First-principles data

According to PET-OMAD-S (machine-learned potential), NaTlAu2I4 (I222) (remark: doubtful: it relaxed to a cell whose proportions differ from the given one's by over 8%) has a Hill shear modulus of 5.03 GPa, an isotropic Young's modulus in the Voigt–Reuss–Hill (VRH) scheme of 13.41 GPa, a Voigt-Reuss-Hill Poisson ratio ν_VRH of 0.333, a polycrystalline longitudinal sound velocity of 1.737 km s⁻¹, a transverse sound velocity vt of the polycrystalline aggregate of 0.870 km s⁻¹ and a θD from elastic constants of 88.61 K.
At the PET-OMat-S (machine-learned potential) level, GaVSe4 (P-1) shows a Hill shear modulus of 22.78 GPa, an isotropic Young's modulus in the Voigt–Reuss–Hill (VRH) scheme of 59.15 GPa, a max. Γ phonon freq. (computed cell) of 308.8 cm-1, a relative energy E_rel (reference: Pnc2 ordering) of -7.632 meV atom⁻¹, a Voigt-Reuss-Hill Poisson ratio ν_VRH of 0.298 and a polycrystalline longitudinal sound velocity of 3.749 km s⁻¹.
At the PET-MAD-S 1.6 (machine-learned potential) level, BaRa2In3Si3H3 (R3, #146) shows a Hill shear modulus of 26.54 GPa, an isotropic Young's modulus in the Voigt–Reuss–Hill (VRH) scheme of 65.92 GPa, an elastic stiffness constant C11 of 91.24 GPa, an elastic stiffness constant C12 of 25.90 GPa, an elastic stiffness constant C13 of 25.66 GPa and an elastic stiffness constant C33 of 56.23 GPa.
According to MACE-MPA-0 (machine-learned potential), RePd5 (Cmmm, #65) has a Hill shear modulus of 80.14 GPa, an isotropic Young's modulus in the Voigt–Reuss–Hill (VRH) scheme of 211.0 GPa, a Voigt-Reuss-Hill Poisson ratio ν_VRH of 0.317, a polycrystalline longitudinal sound velocity of 4.777 km s⁻¹, a transverse sound velocity vt of the polycrystalline aggregate of 2.475 km s⁻¹ and a θD from elastic constants of 333.0 K.
At the PET-OMat-S (machine-learned potential) level, In2Al3N4Sb (Imm2, #44) shows a Hill shear modulus of 53.28 GPa, an isotropic Young's modulus in the Voigt–Reuss–Hill (VRH) scheme of 137.6 GPa, a Voigt-Reuss-Hill Poisson ratio ν_VRH of 0.291, a polycrystalline longitudinal sound velocity of 5.863 km s⁻¹, a transverse sound velocity vt of the polycrystalline aggregate of 3.182 km s⁻¹ and a θD from elastic constants of 424.8 K.
At the PET-OMat-S (machine-learned potential) level, TaRhAuZn (I-4m2, #119) shows a Hill shear modulus of 40.57 GPa, an isotropic Young's modulus in the Voigt–Reuss–Hill (VRH) scheme of 112.8 GPa, an elastic stiffness constant C11 of 186.7 GPa, an elastic stiffness constant C12 of 163.0 GPa, an elastic stiffness constant C13 of 148.5 GPa and an elastic stiffness constant C33 of 277.9 GPa.
At the MACE-MPA-0 (machine-learned potential) level, BaAg2Si (R3m) shows a Hill shear modulus of 12.45 GPa, an isotropic Young's modulus in the Voigt–Reuss–Hill (VRH) scheme of 33.92 GPa, an elastic stiffness constant C11 of 74.94 GPa, an elastic stiffness constant C12 of 38.31 GPa, an elastic stiffness constant C13 of 22.72 GPa and an elastic stiffness constant C33 of 59.20 GPa.
At the SevenNet-l3i5 (machine-learned potential) level, FePdF6 (R-3, #148) shows a Hill shear modulus of 19.91 GPa, an isotropic Young's modulus in the Voigt–Reuss–Hill (VRH) scheme of 43.96 GPa, an elastic stiffness constant C11 of 38.67 GPa, an elastic stiffness constant C12 of -7.52 GPa, an elastic stiffness constant C13 of 17.92 GPa and an elastic stiffness constant C33 of 59.93 GPa.
According to PET-MAD-S 1.6 (machine-learned potential), Sc2TaC2 (C2/c, #15) has a Hill shear modulus of 102.3 GPa, an isotropic Young's modulus in the Voigt–Reuss–Hill (VRH) scheme of 239.4 GPa, a Voigt-Reuss-Hill Poisson ratio ν_VRH of 0.170, a polycrystalline longitudinal sound velocity of 6.212 km s⁻¹, a transverse sound velocity vt of the polycrystalline aggregate of 3.916 km s⁻¹ and a θD from elastic constants of 524.0 K.
At the PET-MAD-S 1.6 (machine-learned potential) level, ScTiHfN (P-3m1, #164) shows a Hill shear modulus of 69.84 GPa, an isotropic Young's modulus in the Voigt–Reuss–Hill (VRH) scheme of 176.3 GPa, an elastic stiffness constant C11 of 245.8 GPa, an elastic stiffness constant C12 of 82.86 GPa, an elastic stiffness constant C13 of 53.18 GPa and an elastic stiffness constant C33 of 244.4 GPa.
According to DFT-r2SCAN, Co5Al3 (P3m1, #156) (remark: doubtful) has a Hill shear modulus of 53.89 GPa, an isotropic Young's modulus in the Voigt–Reuss–Hill (VRH) scheme of 144.8 GPa, an elastic stiffness constant C11 of 227.2 GPa, an elastic stiffness constant C12 of 155.3 GPa, an elastic stiffness constant C13 of 77.05 GPa and an elastic stiffness constant C33 of 314.6 GPa.
At the PET-OMat-S (machine-learned potential) level, MnAu9Ni2 (P4/mmm, #123) shows a Hill shear modulus of 22.05 GPa, an isotropic Young's modulus in the Voigt–Reuss–Hill (VRH) scheme of 62.80 GPa, an elastic stiffness constant C11 of 153.7 GPa, an elastic stiffness constant C12 of 125.6 GPa, an elastic stiffness constant C13 of 130.4 GPa and an elastic stiffness constant C33 of 155.2 GPa.
At the PET-OMat-S (machine-learned potential) level, Pb3Cd2Se2Te3 (R3m, #160) shows a Hill shear modulus of 15.06 GPa, an isotropic Young's modulus in the Voigt–Reuss–Hill (VRH) scheme of 40.58 GPa, an elastic stiffness constant C11 of 63.36 GPa, an elastic stiffness constant C12 of 35.51 GPa, an elastic stiffness constant C13 of 34.59 GPa and an elastic stiffness constant C33 of 62.85 GPa.
According to SevenNet-0 (machine-learned potential), Cs4PtO4 (C2/m) has a Hill shear modulus of 11.77 GPa, an isotropic Young's modulus in the Voigt–Reuss–Hill (VRH) scheme of 30.54 GPa, a Voigt-Reuss-Hill Poisson ratio ν_VRH of 0.297, a polycrystalline longitudinal sound velocity of 2.704 km s⁻¹, a transverse sound velocity vt of the polycrystalline aggregate of 1.453 km s⁻¹ and a θD from elastic constants of 162.7 K.
According to PET-OMat-S (machine-learned potential), TiNi6Ge6 (P6/mmm, #191) has a Hill shear modulus of 56.80 GPa, an isotropic Young's modulus in the Voigt–Reuss–Hill (VRH) scheme of 150.4 GPa, an elastic stiffness constant C11 of 190.6 GPa, an elastic stiffness constant C12 of 105.5 GPa, an elastic stiffness constant C13 of 102.9 GPa and an elastic stiffness constant C33 of 306.6 GPa.
At the PET-OMat-S (machine-learned potential) level, Ti3Mo5 (P4/mmm, #123) (in the Ti3Co5 lattice) shows a Hill shear modulus of 93.71 GPa, an isotropic Young's modulus in the Voigt–Reuss–Hill (VRH) scheme of 263.1 GPa, an elastic stiffness constant C11 of 613.4 GPa, an elastic stiffness constant C12 of 354.4 GPa, an elastic stiffness constant C13 of 377.2 GPa and an elastic stiffness constant C33 of 659.8 GPa.
According to PET-OMat-S (machine-learned potential), Au3Cd4 (I4/mmm) has a Hill shear modulus of 10.39 GPa, an isotropic Young's modulus in the Voigt–Reuss–Hill (VRH) scheme of 29.71 GPa, an elastic stiffness constant C11 of 67.58 GPa, an elastic stiffness constant C12 of 63.67 GPa, an elastic stiffness constant C13 of 69.52 GPa and an elastic stiffness constant C33 of 134.0 GPa.
At the MACE-MPA-0 (machine-learned potential) level, SrFe2O6 (P63/mcm) (remark: not the ground state) shows a Hill shear modulus of 32.53 GPa, an isotropic Young's modulus in the Voigt–Reuss–Hill (VRH) scheme of 85.24 GPa, an elastic stiffness constant C11 of 151.6 GPa, an elastic stiffness constant C12 of 77.73 GPa, an elastic stiffness constant C13 of 39.18 GPa and an elastic stiffness constant C33 of 93.40 GPa.
At the PET-OMAD-S (machine-learned potential) level, Pb2Sn2STe3 (Pmmm) shows a Hill shear modulus of 22.11 GPa, an isotropic Young's modulus in the Voigt–Reuss–Hill (VRH) scheme of 57.16 GPa, a Voigt-Reuss-Hill Poisson ratio ν_VRH of 0.292, a polycrystalline longitudinal sound velocity of 3.223 km s⁻¹, a transverse sound velocity vt of the polycrystalline aggregate of 1.746 km s⁻¹ and a θD from elastic constants of 185.6 K.
At the DFT-r2SCAN level, CdSbSe2Cl (C2/m) (on the lattice of CdSbS2Cl) shows a Hill shear modulus of 21.56 GPa, an isotropic Young's modulus in the Voigt–Reuss–Hill (VRH) scheme of 57.00 GPa, a Voigt-Reuss-Hill Poisson ratio ν_VRH of 0.322, a polycrystalline longitudinal sound velocity of 3.747 km s⁻¹ and a transverse sound velocity vt of the polycrystalline aggregate of 1.921 km s⁻¹.
According to PET-OMat-S (machine-learned potential), Nb6MnTl (Pm-3, #200) has a Hill shear modulus of 31.89 GPa, an isotropic Young's modulus in the Voigt–Reuss–Hill (VRH) scheme of 90.47 GPa, an elastic stiffness constant C11 of 328.1 GPa, an elastic stiffness constant C12 of 114.0 GPa, an elastic stiffness constant C44 of 9.65 GPa and a Voigt-Reuss-Hill Poisson ratio ν_VRH of 0.419.
At the EAM (force field) level, Au5Cu3 (I4mm) shows a Hill shear modulus of 32.72 GPa, an isotropic Young's modulus in the Voigt–Reuss–Hill (VRH) scheme of 91.35 GPa, an elastic stiffness constant C11 of 181.2 GPa, an elastic stiffness constant C12 of 126.4 GPa, an elastic stiffness constant C13 of 138.2 GPa and an elastic stiffness constant C33 of 152.7 GPa.
According to SevenNet-0 (machine-learned potential), MgInAsSe (R3m) has a Hill shear modulus of 17.80 GPa, an isotropic Young's modulus in the Voigt–Reuss–Hill (VRH) scheme of 46.66 GPa, an elastic stiffness constant C11 of 67.29 GPa, an elastic stiffness constant C12 of 30.23 GPa, an elastic stiffness constant C13 of 25.25 GPa and an elastic stiffness constant C33 of 74.39 GPa.
According to PET-OMat-S (machine-learned potential), Ru3Ag2Co7 (P3m1, #156) has a Hill shear modulus of 81.65 GPa, an isotropic Young's modulus in the Voigt–Reuss–Hill (VRH) scheme of 210.2 GPa, an elastic stiffness constant C11 of 313.7 GPa, an elastic stiffness constant C12 of 121.2 GPa, an elastic stiffness constant C13 of 84.23 GPa and an elastic stiffness constant C33 of 283.3 GPa.
At the PET-OMat-S (machine-learned potential) level, VPd (P4/mmm, #123) shows a Hill shear modulus of 92.83 GPa, an isotropic Young's modulus in the Voigt–Reuss–Hill (VRH) scheme of 238.2 GPa, an elastic stiffness constant C11 of 371.2 GPa, an elastic stiffness constant C12 of 66.16 GPa, an elastic stiffness constant C13 of 111.8 GPa and an elastic stiffness constant C33 of 326.6 GPa.
According to PET-OMat-S (machine-learned potential), NbMoRuCo (F-43m, #216) has a Hill shear modulus of 51.96 GPa, an isotropic Young's modulus in the Voigt–Reuss–Hill (VRH) scheme of 143.1 GPa, an elastic stiffness constant C11 of 230.3 GPa, an elastic stiffness constant C12 of 174.8 GPa, an elastic stiffness constant C44 of 78.98 GPa and a Voigt-Reuss-Hill Poisson ratio ν_VRH of 0.377.
At the SevenNet-l3i5+D3(BJ) (machine-learned potential) level, monoclinic InTaO4 shows a Hill shear modulus of 64.44 GPa, an isotropic Young's modulus in the Voigt–Reuss–Hill (VRH) scheme of 171.3 GPa, a Voigt-Reuss-Hill Poisson ratio ν_VRH of 0.329, a polycrystalline longitudinal sound velocity of 5.600 km s⁻¹, a transverse sound velocity vt of the polycrystalline aggregate of 2.824 km s⁻¹ and a θD from elastic constants of 408.2 K.
According to r2SCAN+rVV10, C4H5PO4S (P-1) has a Hill shear modulus of 5.94 GPa, an isotropic Young's modulus in the Voigt–Reuss–Hill (VRH) scheme of 14.92 GPa and a Voigt-Reuss-Hill Poisson ratio ν_VRH of 0.255.
At the MACE-MPA-0 (machine-learned potential) level, Sc5Sb4Te (Immm, #71) shows a Hill shear modulus of 41.40 GPa, an isotropic Young's modulus in the Voigt–Reuss–Hill (VRH) scheme of 102.2 GPa, a Voigt-Reuss-Hill Poisson ratio ν_VRH of 0.234, a polycrystalline longitudinal sound velocity of 4.684 km s⁻¹, a transverse sound velocity vt of the polycrystalline aggregate of 2.760 km s⁻¹ and a θD from elastic constants of 308.8 K.
At the PET-OMAD-S (machine-learned potential) level, Pb3Mg2Sn3S8 (Cm, #8) shows a Hill shear modulus of 28.74 GPa, an isotropic Young's modulus in the Voigt–Reuss–Hill (VRH) scheme of 74.27 GPa, a Voigt-Reuss-Hill Poisson ratio ν_VRH of 0.292, a polycrystalline longitudinal sound velocity of 4.097 km s⁻¹, a transverse sound velocity vt of the polycrystalline aggregate of 2.220 km s⁻¹ and a θD from elastic constants of 260.0 K.
According to PET-OMAD-S (machine-learned potential), In4NPAs2 (P3m1, #156) has a Hill shear modulus of 27.18 GPa, an isotropic Young's modulus in the Voigt–Reuss–Hill (VRH) scheme of 71.55 GPa, an elastic stiffness constant C11 of 99.73 GPa, an elastic stiffness constant C12 of 48.00 GPa, an elastic stiffness constant C13 of 40.95 GPa and an elastic stiffness constant C33 of 127.0 GPa.
According to PET-OMat-S (machine-learned potential), Au2CdSiS4 (Pmn21) has a Hill shear modulus of 6.30 GPa, an isotropic Young's modulus in the Voigt–Reuss–Hill (VRH) scheme of 15.74 GPa, a Voigt-Reuss-Hill Poisson ratio ν_VRH of 0.250, a polycrystalline longitudinal sound velocity of 1.831 km s⁻¹, a transverse sound velocity vt of the polycrystalline aggregate of 1.058 km s⁻¹ and a θD from elastic constants of 120.5 K.